Computed values

crystal  system  method  remark  result
hydroxylated α-cristobalite SiO₂(101) (4.9 OH/nm², single silanols)  etch step (*O)3SiF + HF(g) + iPrOH(g) → (*O)2SiF2 + *OH + CH3(CH(CH3)(OH))(g) (HF breaking the Si-O back bond, with iPrOH as the proton's relay), lateral cell size: 1.63 nm²  HSE06-D3(BJ)//r2SCAN+rVV10 with a ωB97M-V cluster correction  r2SCAN+rVV10 missed its lab check on barriers; a better way to the gas may need less; a higher saddle may lie on the way; a lower path may exist  effective activation energy Ea,eff (largest rise from any state to any subsequent state, desorption included) 1.52 eV
Si(111), with one H on each top Si atom  etch step (*Si)GeH3 + H(g) → *Si• + GeH4(g) (H• breaking the last Ge-Si back bond, from the Ge side), 1.15 nm² cell  HSE06-D3(BJ)//r2SCAN+rVV10 with a CCSD(T) cluster correction  this method missed its lab check on barriers; no saddle was found; semilocal DFT tends to lower or remove radicals' barriers  effective activation energy Ea,eff (largest rise from any state to any subsequent state, desorption included) 0.22 eV
Ir(111) whose terrace holds 3.9 Cl atoms per nm²  etch step *IrCl3 + *Cl → IrCl4(g) (the Ir is an adatom, and takes Cl from the terrace), in-plane supercell area: 1.02 nm2  RPBE//r2SCAN+rVV10  not checked against measurements; the open-shell product is less sure  Ea,overall (largest rise from any state to a later one, incl. desorption) 2.39 eV
chlorinated monoclinic HfO2(-111), with 2.3 terminal Cl and 6.9 bridging Cl per nm²  etch step *HfCl3 + *O + HF(g) + H2O(g) → *HfCl3-F + *O-H + H2O(g) (HF splitting its H-F bond over HfCl3 and O, with H2O as the proton's relay), 1.31 nm² cell  HSE06-D3(BJ)//r2SCAN+rVV10  not checked against measurements; a barrierless path may exist; a better way to the gas may need less; a higher saddle may lie on the way; a lower path may exist; includes the strain of a crowded layer; the products lie above the transition state; the saddle covers only a later part of the step  Ea,overall (largest rise from any state to a later one, incl. desorption) 1.31 eV